Calculated properties

crystal	symmetry	case	method	remark	result
neutral Ge atom interacting with a neutral Xe atom in vacuum	-	lowest potential curve found, separated-atom asymptote set to zero	scalar-relativistic PBE0	not checked against measurements	interaction energy ΔE_int at 0.7 Å 836.3 eV; interaction energy ΔE_int at 0.8 Å 509.7 eV; interaction energy ΔE_int at 0.9 Å 314.9 eV; interaction energy ΔE_int at 1 Å 201.2 eV; interaction energy ΔE_int at 1.1 Å 133.3 eV; interaction energy ΔE_int at 1.2 Å 90.74 eV
β-Si3N4(0001) with 6.0 OH and 6.0 NH per nm²	-	reaction O-H* + Hf(OtBu)4 → O-Hf(OtBu)3* + tBuOH (Hf(OtBu)4 = tetrakis(tert-butoxo)hafnium), 1.50 nm² cell	rev-vdW-DF2//r2SCAN+rVV10	r2SCAN+rVV10 missed its lab check on barriers; the slab has a lower form	energy barrier with respect to the adsorbed state 0.43 eV; ΔETS (vs. separated reactants) -0.41 eV
a single Ir adatom at a B step (with a triangular microfacet), with Ti in every second site of its edge, of Ir(111)	-	-	DFT (PBEsol)	the same calculation in r2SCAN+rVV10 missed its lab check on barriers; the adatom is metastable, as it's lower once it enters or rearranges the surface; the added element's arrangement is assumed	Ea for hopping on the upper terrace 0.418 eV; activation energy for adatom hopping along the foot of the step 0.855 eV; step-descent barrier by hopping, from the upper step edge 0.683 eV; ESB for a descending hop (descent transition state relative to terrace transition state) -0.245 eV; Ea for step descent by exchange (initial state at the upper step edge) 0.071 eV; Ehrlich–Schwöbel barrier via atomic exchange (saddle-point energy at the step minus that on the terrace) -0.857 eV
thermal ALD of RhSi on Si-terminated MnP-type RhSi(011) (b < a < c) using CpRh(C2H4)2 followed by SiH3N(CH3)2	-	doses: 10 Pa for 2 s then 100 Pa for 10 s, with 5 s purges	a mean-field microkinetic model on r2SCAN+rVV10//rev-vdW-DF2 (worse than guessing on published processes)	this model missed its lab check; the model has no sink for the precursor's carbon, so any that stays limits growth; no growth of RhSi, with solid C favoured; that may be false, as this functional puts deposition too far uphill	net number of Rh atoms deposited per unit area per cycle at 200 °C 0.00 atoms/nm²; net number of Si atoms deposited per unit area per cycle at 200 °C 0.00 atoms/nm²; net number of Rh atoms deposited per unit area per cycle at 300 °C 0.12 atoms/nm²; net number of Si atoms deposited per unit area per cycle at 300 °C 0.15 atoms/nm²
elementary step Mo(C2H5)I3* + * → MoI3* + C2H5* on Mo(110)	-	-	optB88-vdW//rev-vdW-DF2	the same calculation in rev-vdW-DF2 missed its lab check; the barrier may be too low, as DFT didn't follow the whole path	reaction barrier measured from the adsorbed reactant 0.32 eV
peroxide center from intrinsic hole trapping (q = +2) in amorphous indium-gallium-zinc oxide with a metal atom ratio of 1:4:1	-	charge +2, as a peroxide ion, with O bonded to Ga at 1.89 Å, Zn at 2.04 Å, Zn at 2.15 Å, and O bonded to Ga at 1.95 Å, Zn at 2.02 Å	r2SCAN meta-GGA	a learned potential made the glass	d(O–O) 1.506 Å; highest harmonic vibrational frequency of the defect atoms (host fixed) 846 cm^-1; average Bader charge of those O atoms -0.71 e
Si22C22O33H66 model of organosilicate glass (SiCOH) with a methyl-to-silicon ratio of 1	-	reaction Si-O + H2O → Si-OH + H-O of one molecule with one Si-O bond, for one representative 1.63 Å Si–O bond, attacked Si coordinated by 3 O and 1 C, leaving O by 2 Si, Si–O–Si angle 130°	rev-vdW-DF2 on r2SCAN+rVV10 geometries	not checked against measurements; the glass is a bond-switching model	energy of the unreacted molecule adjacent to the bond vs. the isolated molecule and guest-free glass -0.38 eV
amorphous SiO2 with 4.1 OH per nm²	-	reaction O-H* + Mo(C6H6)2 → O-Mo(C6H6)(C6H6·H)* at a full inhibitor layer of acetic acid (bound by AcOH + OH* → C2H3O2* + H2O; 3.4 per nm²), less one molecule per cell,, 1.45 nm² cell, gas at 10 Pa	transition-state theory on optB88-vdW//r2SCAN+rVV10	not checked against measurements; a spectator ligand has slipped on or left its metal; a structure isn't fully relaxed; an unconfirmed saddle; one patch of a glass that a learned potential made; the product can fall back, so it assumes a further step that takes 1 s; the slab has a lower form; with estimated vibrations	base-10 logarithm of the per-site net rate in s⁻¹ at 150 °C, assuming no competing reactions -15.2; base-10 logarithm of the per-site net rate in s⁻¹ at 250 °C, assuming no competing reactions -15.0; base-10 logarithm of the per-site net rate in s⁻¹ at 350 °C, assuming no competing reactions -14.8
bare W(110) surface	-	MoF6 adsorbed on a full inhibitor layer of bis(dimethylamino)dimethylsilane (bound by SiMe2(NMe2)2 → SiC4H12N* + C2H6N*; 1.3 per nm²), less one molecule per cell,, 1.48 nm² supercell	r2SCAN+rVV10	not checked against measurements	adsorption energy of the intact molecule, negative when bound -3.95 eV
polar Pca2_1 Hf0.5Zr0.5O2(111) slab between the (0001) faces of two ruthenium electrodes shorted together	-	6 cation planes thick, ordered alloy, hcp Ru strained to fit the film, abrupt single-domain model, polarization counted from cubic fluorite, with La in place of all the outermost cations and 1/2 O removed for each outermost cation at its top interface, polarized away from the top interface	RPBE on r2SCAN+rVV10 geometries	the same calculation in HSE06 missed its lab check	Φn (P pointing away from the interface) 2.25 eV; n-type SBH (polarization into the interface) 1.75 eV; depth of the valence-band maximum below the electrode Fermi level (P away from the interface) 1.85 eV; hole barrier height for polarization directed toward the interface 2.35 eV
2H-tungsten(IV) selenide	-	Co interstitial	r2SCAN+rVV10 with HSE06 band edges	a lower state may be missing	most positive stable charge state 1 e; q_min (lowest stable charge state) -1 e
gas-phase dissociation SnMe3(NCO)⁻ → SnMe2(NCO)⁻ + CH3	-	-	ωB97M-V//ωB97X-D3(BJ)	not checked against measurements	dissociation energy at 0 K 0.68 eV
reaction Mo((CH3)3CN)2(N(CH3)2)2* → Mo((CH3)3CN)(N(CH3)2)2* + (CH3)3CN* on Si-terminated tetragonal MoSi2(112)	-	-	RPBE//rev-vdW-DF2	this method puts whole depositions too far uphill	ΔrE for separately adsorbed species -1.76 eV
4H-SiC	P63mc	Pt on C's site, on the 2a site with 4 Si neighbours at a mean 1.89 Å	DD-RSH-CAM	-	dNN(Pt–Si) at q = +2 2.24 Å; Pt displacement from the ideal lattice site, charge state +2 0.28 Å; dNN(Pt–Si) at q = +1 2.23 Å; Pt displacement from the ideal lattice site, charge state +1 0.28 Å; dNN(Pt–Si) at q = 0 2.25 Å; Pt displacement from the ideal lattice site, charge state 0 0.47 Å
In-Ga-Zn oxide (amorphous, 2:1:1 metal atomic ratio)	-	In atom (bonded to 5 O; 2.70 Å from the defect) at interstitial H (charge -1; as H on metal; nearest metals Ga at 1.6 Å, Zn at 2.4 Å, In at 2.7 Å, In at 3.3 Å and In at 3.3 Å)	r2SCAN meta-GGA	not checked against measurements; a learned potential made the glass; usually not the lowest form at this charge; without the cell's charged background, about 0.2 eV higher per unit of positive charge; with the core hole its sign may differ	initial-state In 1s core-level binding energy shift relative to the In average in the defect-free film -0.23 eV; defect-induced initial-state shift in the In 1s binding energy of the same atom -0.33 eV
gaseous Ni(MeCp)H	-	name: hydrido(methylcyclopentadienyl)nickel	PBE0-D3(BJ)//ωB97X-D3(BJ)	the singlet is spin-contaminated, so the true gap is probably about twice this	Eel(S = 0) − Eel(S = 1) 0.40 eV
the gas-phase dissociative ionization e⁻ + CHFCl → CHCl + F⁺ + 2 e⁻	-	-	CCSD(T)//ωB97X-D3(BJ)	not checked against measurements; a ground state's spin is unsure; spin-contaminated	thermochemical threshold Eth(0 K) 22.11 eV
adsorbate-free MgO(100)	-	reaction Mg* + 2 HCl(g) + CO(g) → Mg vacancy holding 2 H + MgCl2(CO)(g) at a top Mg atom (originally bonded to 5 O), 1.41 nm² surface cell	rev-vdW-DF2//r2SCAN+rVV10	not checked against measurements	ΔE_overall per atom removed 0.62 eV
one Sn atom on free-standing monolayer 1H-MoTe2 with O in place of one Te of the upper face	-	where it lands from below	r2SCAN+rVV10	this method missed its lab check	z − z_mid, with z_mid the mid-plane of the sheet -4.53 Å
Pca2_1 HfO2 (001) slab in vacuum (6 cation layers)	-	polar axis along c, 1×2 supercell, 1 O²⁻ transferred from the negative to the positive surface per 52 Å²	HSE06 on r2SCAN+rVV10 geometries	not checked against measurements	surface formation energy (mean of both faces) 1.87 J m-2; ΔE_tot w.r.t. the bulk P21/c phase 581.8 meV per cation; energy of the parent bulk crystal relative to the bulk monoclinic (P21/c) phase 72.4 meV per cation; vacuum level difference between the polar faces (positive minus negative) -0.49 eV
amorphous Ta2O5 with 4.7 OH per nm², carrying the product of MoCl5 → MoCl4* + Cl* (with one of the surface's O pulled off it and onto the Mo in the product's settled form)	-	reaction MoOCl4* + H2 → MoHCl4(OH)*, 1.27 nm² cell	optB88-vdW//r2SCAN+rVV10	not checked against measurements; one patch of a glass that a learned potential made; the precursor's own reaction is doubtful; the reference surface relaxed to a lower form; the slab has a lower form	ΔE_rxn (separated reactants → adsorbed products) 0.92 eV
indium monophosphide	F-43m, no. 216	substitutional C on the In site at the (111) intrinsic stacking fault, q = +1, with respect to the same defect in the bulk on the polar fault's low-energy side	r2SCAN (VASP)	not checked against measurements; uncertain by about 0.005 eV from the potential step across the fault	site energy at 0.4 Å from the fault center toward the cation face (hexagonal stacking) 0.032 eV; relative energy of the site in a hexagonally stacked layer 3.0 Å from the fault centre towards the anion-terminated face 0.100 eV; relative energy of the site with local cubic stacking 3.9 Å from the fault midplane on the cation-face side -0.027 eV; relative energy of the site with local cubic stacking 10.7 Å from the fault midplane on the cation-face side 0.001 eV
substitutional Ru on one Si site 2.7 Å below the Si-terminated IrSi(011) surface	-	b < a < c setting	rev-vdW-DF2	this method missed its lab check on pure metals; a whole plane shifted sideways, so it may depend on the slab's size; reference state: a whole plane shifted sideways, so it may depend on the slab's size	energy change on moving the impurity to this site from an equivalent site 4.5 Å below the surface 0.33 eV
columbium	Im-3m, no. 229	isolated [100] wire in vacuum, 1.52 nm in diameter,, 33 atoms per unit cell	RPBE on rescaled r2SCAN geometries	functionals differ widely on its moments; its moments gain little, and may vanish with more k-points	largest atomic moment, m_max 0.00 μ_B
gas-phase reaction GeMe3(NEtMe) → GeMe2(NEtMe) + Me	-	-	a collision-limit estimate on ωB97M(2)//PBE0-D3(BJ)	not checked against measurements	log10 of the upper limit to the high-pressure-limit rate constant (s⁻¹) at 200 °C -17.6; log10 of the upper limit to the high-pressure-limit rate constant (s⁻¹) at 300 °C -11.3; log10 of the upper limit to the high-pressure-limit rate constant (s⁻¹) at 400 °C -6.9
gas-phase dissociative electron attachment e⁻ + SiHMe(OEt) → SiHMe + OEt⁻	-	-	B2GP-PLYP-D3(BJ)//ωB97X-D3(BJ)	not checked against measurements	thermochemical threshold Eth(0 K) 2.23 eV
C4RhSc3	C2/m, no. 12	r²SCAN geometry, c < a < b setting	HSE06 + Boltzmann transport with a constant mean free path	the same calculation in r2SCAN missed its lab check; so anisotropic that a polycrystal's value can lie far from the mean	apparent carrier density 1/(e·abs(⟨RH⟩)) at 295 K 0.547 ×10²² cm⁻³; μH(295 K) per nm of mean free path 2.61 cm2/V·s
gas-phase reaction SiH2(CH3)2 → SiH2CH3 + CH3	-	-	ωB97M-V//PBE0-D3(BJ)	not checked against measurements	molar reaction enthalpy at 298 K 383.8 kJ mol⁻¹
clean Si(001) 2×1	-	reaction H2S(g) → SH* + H* (dissociative adsorption) at neighbouring atoms of two dimers in one row (bare Si and bare Si), 2.36 nm² surface cell	HSE06-D3(BJ)//r2SCAN+rVV10	not checked against measurements	adsorption energy before reaction, E(adsorbed) − E(separated) -0.67 eV; reaction energy relative to the separated reactants -2.43 eV
gaseous CF3CO	-	name: trifluoroacetyl radical	r2SCAN-D4//ωB97X-D3(BJ)	this method's mean absolute error is over its lab check's limit	EA_ad 1.35 eV
AlH2(CH3)(ads) → AlH(CH3)(ads) + H(ads) on Al3Sc(111) with mixed Al/Sc termination	-	-	optB88-vdW//rev-vdW-DF2	this method puts whole depositions too far uphill	ΔrE for separately adsorbed species -0.37 eV
Al(110) surface carrying 8.9 adsorbed bromine atoms per nm², with no termination before adsorption	-	removal of one surface atom as AlBr(g), 0.90 nm² surface cell	RPBE//r2SCAN+rVV10	not checked against measurements; a rebuilt layer, which a real surface needn't reach; an upper bound	lowest removal energy found among the sites, with any ligands supplied by the surface 1.38 eV